Computed values

GaInZnO4 (space group No. 160), Ir replacing In (Ir(In)), ordered structure, neutral charge state, defect concentration 1×10²⁰ cm⁻³ / r2SCAN + T-matrix and Boltzmann transport (remark: this method missed its lab check; the real, disordered material conducts heat much less well) / mean phonon relaxation rate due to defect scattering at 0.5 THz: 0.010 ns⁻¹ / mean phonon relaxation rate due to defect scattering at 1 THz: 0.15 ns⁻¹ / mean phonon relaxation rate due to defect scattering at 1.5 THz: 0.61 ns⁻¹ / mean phonon relaxation rate due to defect scattering at 2 THz: 1.3 ns⁻¹ / mean phonon relaxation rate due to defect scattering at 3 THz: 29 ns⁻¹ / mean phonon relaxation rate due to defect scattering at 4 THz: 20 ns⁻¹
α-Al2O3 (space group No. 167), Ta replacing Al (Ta(Al)), spin-polarized, total moment 1 μB at charge state -3 and 0 μB at charge state -4, not the lowest-energy structure but a metastable one at charge state -4 / HISS (remark: one charge is never the lowest (negative U); such values missed their lab check) / full width at half maximum of the emission band at 0 K for hole capture at charge -4: 0.66 eV
amorphous InGaO_x (In/Ga = 1/2), O atom (bonded to 3 Ga at 1.81 to 1.97 Å) (the lower in coupling of 2 such), sample 4, generated by quenching, no defect introduced / LAK on r2SCAN geometries (remark: such values missed their lab check; a learned potential made the glass) / ¹⁷O C_Q: 4.99 MHz
subsurface H_i in Ru(10-10), 1.4 × 10¹⁴ H atoms/cm², most stable position in the 2.15–4.3 Å depth range / r2SCAN+rVV10 on rescaled rev-vdW-DF2 geometries / absorption energy of H relative to ½ H2(g) (negative = exothermic): 0.33 eV
single Au adatom on single-layer MoS2 with its in-plane lattice constant expanded by 1.5% in both directions / transition-state theory on r2SCAN+rVV10 (remark: this method missed its lab check on barriers; the prefactor is assumed, and may be tenfold off; only a scale, as the barrier is under 3 kT) / site-to-site jump frequency per path along the easiest direction at 25 °C: 3.9e+11 s⁻¹ / site-to-site jump frequency per path along the easiest direction at 100 °C: 8.5e+11 s⁻¹ / site-to-site jump frequency per path along the easiest direction at 250 °C: 2.3e+12 s⁻¹ / site-to-site jump frequency per path along the easiest direction at 400 °C: 4.1e+12 s⁻¹
RuCl2(CO)* fragmentation step giving RuCl2* + CO* on a RuAl(110) slab with an Al/Ru mixed termination / r2SCAN+rVV10//rev-vdW-DF2 (remark: the same calculation in rev-vdW-DF2 missed its lab check; the saddle has no imaginary mode on a rigid slab; the saddle is mainly another motion than the bond's breaking; the slab's lower magnetic state isn't used) / activation energy from the adsorbed reactant: 0.32 eV
thermal ALD of Mo on Mo(321) using MoO2(acac)2 followed by Si2H6, doses: 10 Pa for 2 s then 100 Pa for 10 s, with 5 s purges, acac: acetylacetonate / a mean-field microkinetic model on rev-vdW-DF2 (worse than guessing on published processes) (remark: this model missed its lab check; every site acts as a step edge in the model; the precursor already loosens a ligand as it lands; the model has no sink for the precursor's carbon, so any that stays limits growth; saturation is unsure, as dense layers rebuild the surface; no growth of Mo, with solid SiC favoured; that may be false, as this functional puts deposition too far uphill) / net Mo atom uptake per ALD cycle at 200 °C: 0.00 atoms/nm²
aqueous conversion of [Ti(C6H6O7)(OH)(H2O)2] (distorted octahedral, doublet, ligand bound by 1 alcohol OH and 2 carboxyl O, protonated at carboxyl O and coordinated alcohol O) to [Ti(C6H5O7)(H2O)3] (octahedral, doublet, ligand bound by 1 alcohol O and 2 carboxyl O, protonated at carboxyl O), balanced by liquid water; ligand, in any protonation state: citrate / ωB97M-V/SMD//B3LYP-D4 with no outer waters (remark: not checked against measurements) / ΔG⦵ at 25 °C: 0.1 kJ mol⁻¹
H diffusion along the coherent interface of Ir(111) with Ru(0001), matched at 1:1 surface cells, rotated by 0°, Ru strained by 0.5% and 0.5% / r2SCAN (remark: this method missed its lab check; an idealized interface; the defect probably lies lower away from the interface) / diffusion barrier of interstitial H along [-101]: 0.38 eV / diffusion barrier of interstitial H along [1-21]: 0.38 eV
Ir (space group No. 225), randomly distributed Pd_Ir substitutional defects, defect-to-lattice-site ratio 2.9:100 / PBEsol / typical nearest-neighbour Pd–Pd separation: 4.50 Å / typical distance d(Pd–Ir) to the closest Ir atom: 2.72 Å / typical nearest-neighbour Ir–Ir separation: 2.69 Å
beta-Ga2O3 (space group No. 12), S replacing O (S(O)), charge +3, spin 1/2, on the O site with 3 Ga at a mean 1.91 Å, about C1 symmetry, nucleus: Ga with 3 O at 1.78 to 1.81 Å and 1 S at 2.36 Å, 2.36 Å from the atom with the most spin / r2SCAN on HSE06 geometries (remark: this charge is never the stable one) / nuclear quadrupole coupling constant (NQCC) of gallium-69: 59.6 MHz / Voronoi spin population of the atom: -0.003 electrons
BN (space group F-43m), O on N's site next to a vacancy of N, charge +1, spin 1/2, about Cs symmetry, nucleus: B with 4 N at 1.54 to 1.57 Å, 3.92 Å from the atom with the most spin, mean of 2 alike / DD-PBE0 on HSE06 geometries (remark: this charge is never the stable one) / ¹¹B Fermi contact term A_iso: 6.69 MHz / dipolar hyperfine coupling T of ¹¹B (A∥ = a_iso + 2T): 1.33 MHz / nuclear quadrupole coupling constant of ¹¹B: -0.06 MHz / Voronoi spin population of the atom: 0.009 electrons